Computed values

Crystal  Symmetry  System  Functional  Remark  Mean outward relaxation of the nearest neighbours around the defect [Å]  Largest atomic shift in the host crystal [Å]
rhombohedral LiNbO$_3$  R3c, No. 161  neutral lithium vacancy, 40 atoms/cell  PBEsol  -  0.108  0.138
CuPt-ordered AlGaAs$_2$  -  neutral gallium vacancy, 28 atoms/cell  PBE  -  -0.190  0.234
MoSi3C4  P3m1  neutral Si vacancy (site 1 of 3), 32-atom cell  PBEsol  -  0.196  0.245
trigonal Pt2 Se6 Sn1  P$\bar{3}$m1, No. 164  neutral selenium antisite on the tin site, 36 atoms/cell  PBE+D3(BJ)  -  -0.036  0.038
trigonal C2 Si1 Ti1  P3m1, No. 156  neutral carbon vacancy (site 8 of 8), 48 atoms/cell  PBE  -  -0.030  0.103
Ba2Ta2O7  Imma  neutral Ba vacancy (4-fold site), 44-atom cell  PBE  -  0.073  0.187
cubic Ge3 V1  Pm$\bar{3}$n, No. 223  neutral vanadium vacancy, 32 atoms/cell  PBEsol  -  0.013  0.016
hexagonal C2 Hf1 Si1  P6$_3$mc, No. 186  neutral silicon antisite on the carbon site (next to 1 Hf and 3 Si), 32 atoms/cell  PBEsol  -  0.293  0.740
WMoSe3Te  P3m1  neutral W vacancy, 24-atom cell  PBE+D3(BJ)  -  -0.006  0.081
hexagonal Nb3 S4  P6$_3$/m, No. 176  neutral sulfur vacancy (6-fold site), 28 atoms/cell  PBE  -  0.012  0.059
hexagonal Ga2 In1 P3  P6$_3$mc, No. 186  neutral indium vacancy, 36 atoms/cell  r2SCAN  -  -0.253  0.370
monoclinic Ge5 N8 Si1  Pm, No. 6  neutral nitrogen vacancy (site 8 of 8), 28 atoms/cell  PBEsol  -  -0.080  0.081
AlBN2  P3m1  neutral N vacancy (next to 1 Al and 3 B), 36-atom cell  PBEsol  -  0.093  0.389
tetragonal O4 Si1 Sn1  P$\bar{4}$2$_1$m, No. 113  neutral silicon vacancy, 24 atoms/cell  PBEsol  -  0.134  0.379
rhombohedral Ag1 Cr1 S2  R3m, No. 160  neutral sulfur vacancy (6-fold site), -2% biaxial strain in the (0001) plane, 28-atom supercell  PBEsol  -  -0.185  0.410
cubic AlP  -  neutral aluminum vacancy, 54 atoms/cell  PBEsol  -  -0.060  0.060
monoclinic Ga2 In1 N6 Sc3  Cm, No. 8  neutral scandium antisite on the gallium site (site 1 of 2), 24 atoms/cell  r2SCAN  -  0.035  0.084
monoclinic Fe1 Ru1 S4  P2/m, No. 10  neutral ruthenium vacancy, 24-atom supercell, +1.5% in-plane biaxial strain, (010)-oriented in the ordered crystal's frame  PBEsol  -  0.029  0.116
rhombohedral Pt1 Te1  R$\bar{3}$m, No. 166  neutral platinum antisite on the tellurium site, 28 atoms/cell  PBEsol  -  -0.240  0.258
monoclinic Cd3 Se1 Te2  C2, No. 5  neutral tellurium antisite on the cadmium site (next to 2 Se and 2 Te), 24 atoms/cell  r2SCAN  -  0.264  1.001
orthorhombic BaCl2  Pnma  neutral Cl vacancy (12-fold site), 24-atom cell  r2SCAN  -  -0.055  0.120
monoclinic Sc1 Zn12  C2/m, No. 12  neutral zinc vacancy (14-fold site), 26 atoms/cell  PBEsol  -  -0.023  0.081
trigonal Ge2 Sr1  P$\bar{3}$m1, No. 164  neutral strontium vacancy, 27 atoms/cell  PBE  -  -0.020  0.061
rhombohedral C5 Si3 Ti2  R3m, No. 160  neutral titanium vacancy (site 1 of 2), 40 atoms/cell  PBEsol  -  0.080  0.183
orthorhombic Ir1 Mo1 O5  Amm2, No. 38  neutral iridium vacancy, 28 atoms/cell  PBEsol  -  0.096  0.233
C14 HfCr$_2$  -  neutral hafnium vacancy, 36 atoms/cell  r2SCAN  -  -0.011  0.119
monoclinic Al2 Ga1 N3  Cm, No. 8  neutral nitrogen vacancy (site 4 of 6), 24 atoms/cell  PBEsol  -  -0.021  0.030
trigonal Mo1 S3 Se1 W1  P3m1, No. 156  neutral tungsten antisite on the molybdenum site, 24 atoms/cell  PBE+D3(BJ)  -  0.003  0.005
trigonal Ga3 In1 N4  P3m1, No. 156  neutral nitrogen vacancy (site 1 of 4), 32 atoms/cell  PBEsol  -  -0.031  0.140
tetragonal Fe2 Ni1  I4/mmm, No. 139  neutral nickel vacancy, -0.5% biaxial strain in the (001) plane, 27-atom supercell  LDA  -  -0.029  0.032
SiO2  P6322  neutral O vacancy (site 2 of 2), 36-atom cell  PBEsol  doubtful: the cell's symmetry or starting geometry may have kept it from a lower structure  -0.359  0.359
trigonal Bi1 Te1  P$\bar{3}$m1, No. 164  neutral tellurium antisite on the bismuth site (site 3 of 3), 36 atoms/cell  PBE+D3(BJ)  -  0.064  0.066